Computed values

olivine-type Mg2GeS4, (121)-oriented surface, top layer S, then 2 S by r2SCAN meta-GGA → E − E_VBM of occupied surface states 0.51 eV, directionally averaged tensile surface stress 0.6 N/m
cubic NbAg3S4 [P-43m, #215], Nb_Ag, in the growth that favours it most by r2SCAN+rVV10 with HSE06 band edges → E_form at the VBM (q = +2) 2.20 eV, E_form at the VBM (q = +1) 2.02 eV, E_form at the VBM (q = 0) 2.93 eV, E_form at the VBM (q = -1) 5.08 eV
monoclinic InCaF5 [C2/c, #15], v_F, site 8f at 0.24 0.03 0.63 by HSE06 hybrid DFT (remark: further charges may be stable) → (0/+1) CTL above the VBM 5.73 eV, (0/+1) CTL below the CBM 1.64 eV, (-1/0) CTL above the VBM 5.83 eV, (-1/0) CTL below the CBM 1.54 eV
tetragonal Ga2IrRhSr [I-4m2, #119], (101)-oriented surface, top layer Ga, then Rh by r2SCAN meta-GGA → work function φ 4.39 eV
Ca3Ni8Cu [R-3m], Ni migration by the interstitial mechanism, path: the easiest that leads in all three directions by r2SCAN on a learned potential's paths → 3D migration barrier 0.56 eV
tetragonal zirconium oxide, Zn_i by r2SCAN with HSE06 band edges (remark: further charges may be stable) → (0/+2) CTL above the VBM 4.93 eV, (0/+2) CTL below the CBM 0.78 eV
C6H7NO2S [Pc], H vacancy, site 2a at 0.93 0.14 0.53, in equilibrium with the phases into which the crystal would decompose by r2SCAN+rVV10 with HSE06 band edges → defect formation energy E^f for a mid-gap Fermi level 2.25 eV
gamma-orthorhombic elemental boron, Cu_i by HSE06 hybrid DFT → (0/+1) CTL above the VBM 2.17 eV, (0/+1) CTL below the CBM 0.04 eV